First-principles data

crystal & space group & case & theory & remark & result \\
\hline
cubic Hf$_{3}$Zn$_{3}$N & Fd$\bar{3}$m, #227 & iron-on-zinc substitution (6-fold site), sublattice concentration 1/12 & r2SCAN & - & a-axis lattice constant 11.93 Å; mean dopant–neighbour distance over the 6 closest atoms 2.560 Å; change in cell volume per atom -0.296 % \\
AuAg2In & I4/mmm & neutral Au vacancy, 36-atom cell, from the pure elements & r2SCAN+SOC & doubtful: it includes the strain energy of another functional's geometry & defect formation energy 0.8 eV \\
HfZrS$_{2}$Te$_{2}$ & - & 2D form & optB88-vdW & - & electron affinity χ 5.1 eV \\
SrIrIn2 & Cmcm & (001) surface, 16.1 Å film & HSE06 & doubtful: it includes the strain energy of another functional's geometry & surface formation energy 0.9 J m⁻² \\
ScAl2N3 & P3m1 & neutral N vacancy (site 4 of 6), 48-atom cell & PBEsol & - & average displacement of first-nearest-neighbor atoms away from the defect site -0.021 Å; maximum host-atom displacement 0.127 Å \\
monoclinic MgV$_{2}$O$_{2}$F$_{8}$ & C2/m, #12 & 2D form, number of layers: 3 & r2SCAN+D3(BJ) & - & mean distance to the closest neighbouring atom 1.753 Å; thickness between the outermost atoms 19.49 Å; average spacing between adjacent layers 6.721 Å \\
FeSi-type RuSi & P2$_{1}$3, #198 & rhodium-on-ruthenium substitution, sublattice concentration 1/16 & r2SCAN & - & a-axis lattice constant 4.707 Å; mean dopant–neighbour distance over the 13 closest atoms 2.698 Å; change in cell volume per atom 0.071 % \\
Ta2PtAl3 & P63/mmc & - & EAM (force field) & doubtful: it relaxed to a cell whose proportions differ from the given one's by over 8% & c$_{44}$ 21.65 GPa; ν$_{H}$ 0.403; speed of sound (longitudinal, polycrystalline) 4.041 km/s; transverse acoustic velocity v$_{T}$ in polycrystalline form 1.626 km/s; Debye temperature Θ$_{D}$ from the average sound velocity 213.9 K \\
trigonal IrCu$_{3}$Al$_{6}$ & P3m1, #156 & - & PBEsol & - & bulk modulus K 128 GPa \\
rhombohedral Mg$_{2}$ScNbO$_{6}$ & R3, #146 & ruthenium-on-niobium substitution, sublattice concentration 1/4 & TM & - & net spin magnetisation per cell 3 Bohr magnetons; maximum atom-resolved spin moment 1.985 Bohr magnetons \\
Y3GaN & Pm-3m & neutral Y vacancy, 40-atom cell & optB88-vdW & - & DOS near E$_{F}$ (about ±0.4 eV) 0.385 states/eV per atom \\
monoclinic CrAs$_{2}$ & C2/m, #12 & (110) facet, film 8.8 angstroms in thickness & PBEsol & doubtful & DOS near E$_{F}$ (about ±0.2 eV) 0.892 states/eV per atom \\
monoclinic MgZn$_{3}$SSe$_{3}$ & Cm, #8 & (010) facet, film 6.0 angstroms in thickness & PBEsol & - & electron affinity χ 3.5 eV \\
tetragonal ZrRuRh$_{2}$ & P4/mmm, #123 & - & r2SCAN & - & a-axis lattice constant 3.940 Å; lattice parameter c 3.923 Å; density ρ 10.86 g/cc; mean distance to the closest neighbouring atom 2.780 Å; avg. distance from Rh to its 12 NNs 2.782 Å \\
rhombohedral Nb$_{2}$Cr$_{3}$Fe & R$\bar{3}$m, #166 & molybdenum-on-niobium substitution, sublattice concentration 1/8 & r2SCAN & - & DOS near E$_{F}$ (about ±0.4 eV) 0.804 states/eV per atom; DOS spin polarization near E$_{F}$ 15.25 %; net spin magnetisation per cell 14.04 Bohr magnetons; maximum atom-resolved spin moment 2.521 Bohr magnetons \\
monoclinic ZnTa$_{2}$O$_{6}$ & C2/m, #12 & - & PBEsol+U & - & m$_{e}$* 0.88 m_0 \\
CaLaAuCu & F-43m & - & r2SCAN & - & DOS near E$_{F}$ (about ±0.4 eV) 0.651 states/eV per atom \\
tetragonal Ta$_{2}$Ru & I4/mmm, #139 & - & vdW-DF2 & doubtful: it includes the strain energy of another functional's geometry & formation energy per atom -0.2 eV atom⁻¹ \\
chalcopyrite AgInTe$_{2}$ & - & cadmium-on-indium substitution, sublattice concentration 1/8 & rev-vdW-DF2 & - & theoretical gap between the highest occupied and lowest unoccupied levels 0.000 eV \\
orthorhombic SrCaPt$_{2}$Al$_{6}$ & Amm2, #38 & - & r2SCAN & - & DOS near E$_{F}$ (about ±0.4 eV) 0.418 states/eV per atom; polycrystalline shear modulus in the Voigt-Reuss-Hill approximation 37.98 GPa; VRH-averaged elastic modulus E 98.92 GPa; formation energy referenced to the I4mm phases of SrPtAl$_{3}$ and CaPtAl$_{3}$ 2.601 meV atom⁻¹; ν$_{H}$ 0.302; speed of sound (longitudinal, polycrystalline) 4.899 km/s \\
hexagonal Zr$_{4}$C$_{2}$SiSn & P$\bar{6}$m2, #187 & neutral silicon-on-carbon antisite defect, pure-element reservoirs, 32-atom supercell & r2SCAN+rVV10 & doubtful: it includes the strain energy of another functional's geometry & defect formation energy 2.6 eV \\
Sn3Si13 & Cm & Co substituting for Si (site 5 of 13), 1 in 26 & MS2 & doubtful: it includes the strain energy of another functional's geometry & ΔE$_{sub}$ 2.0 eV \\
PtS$_{2}$ & - & neutral sulfur vacancy defect in a sheet, 36-atom supercell, S-rich conditions & mBEEF & doubtful: it includes the strain energy of another functional's geometry & defect formation energy 2.0 eV \\
orthorhombic La$_{4}$SSe$_{5}$ & Immm, #71 & - & PBEsol & - & bulk modulus K 55 GPa \\
Be2SnSiAs4 & I-4 & - & WC & - & theoretical widest gap in the density of states around E$_{F}$ 0.655 eV; theoretical gap between the highest occupied and lowest unoccupied levels 0.655 eV \\
MgIn2 & Cm & (010) surface, 8.4 Å film & HSE06 & doubtful: it includes the strain energy of another functional's geometry & surface formation energy 0.5 J m⁻² \\
monoclinic TiVSn$_{2}$S$_{8}$ & P2/m, #10 & 2D form, number of layers: 1 & r2SCAN & - & net magnetization 0.1 μ_B/atom \\
Ge6AsNO8F6 & R3 & - & LDA & doubtful: it includes the strain energy of another functional's geometry & formation energy per atom -1.6 eV atom⁻¹ \\
tetragonal Sc$_{2}$RhIn$_{8}$ & P4/mmm, #123 & - & r2SCAN & - & a-axis lattice constant 4.538 Å; lattice parameter c 11.81 Å \\
orthorhombic Rb$_{2}$PbO$_{3}$ & Pnma, #62 & (100) facet, film 9.1 angstroms in thickness & HSE03 & - & ionization potential 4.8 eV \\
rhombohedral BaPdCuSi & R3m, #160 & (11$\bar{2}$0) facet, film 4.2 angstroms in thickness & PBEsol & - & work function φ 3.1 eV \\
LaGa3Al & I4mm & (100) surface, 4.5 Å film & r2SCAN & - & work function φ 4.4 eV \\